{"compound": "Zn₃BeO₄", "space_group": "#31", "method": "the study of doping limits (r2SCAN, against HSE06's band edges)", "p-type pinning energy relative to the VBM [eV]": 0.28, "n-type doping limit below the conduction band minimum [eV]": -0.90}
{"compound": "anti-CdCl2-type Cs₂O", "space_group": "#166", "method": "the study of doping limits (r2SCAN+rVV10, against HSE06's band edges)", "p-type pinning energy relative to the VBM [eV]": 0.15, "n-type doping limit below the conduction band minimum [eV]": -0.46}
{"compound": "CdIn₂GeN₄", "space_group": "#121", "method": "the study of doping limits (r2SCAN+rVV10, against HSE06's band edges)", "p-type pinning energy relative to the VBM [eV]": 2.08, "n-type doping limit below the conduction band minimum [eV]": -1.84}
{"compound": "BaPbTi₂O₆", "space_group": "#107", "method": "the study of doping limits (r2SCAN, against HSE06's band edges)", "p-type pinning energy relative to the VBM [eV]": 0.65, "n-type doping limit below the conduction band minimum [eV]": 0.40}
{"compound": "WBeSi₁₀C₁₂", "space_group": "#111", "method": "the study of doping limits (r2SCAN, against HSE06's band edges)", "p-type pinning energy relative to the VBM [eV]": 1.55, "n-type doping limit below the conduction band minimum [eV]": 1.00, "lower of the n-type and p-type doping limits [eV]": 1.00}
{"compound": "LiSiSe₂", "space_group": "#2", "method": "the study of doping limits (r2SCAN, against HSE06's band edges)", "p-type pinning energy relative to the VBM [eV]": 0.59, "n-type doping limit below the conduction band minimum [eV]": 0.67, "lower of the n-type and p-type doping limits [eV]": 0.59}
{"compound": "K₂HgO₂", "space_group": "#139", "method": "the study of doping limits (r2SCAN, against HSE06's band edges)", "p-type pinning energy relative to the VBM [eV]": -0.18, "n-type doping limit below the conduction band minimum [eV]": -0.57}
{"compound": "SrIn₂S₄", "space_group": "#70", "method": "the study of doping limits (r2SCAN, against HSE06's band edges)", "p-type pinning energy relative to the VBM [eV]": 0.46}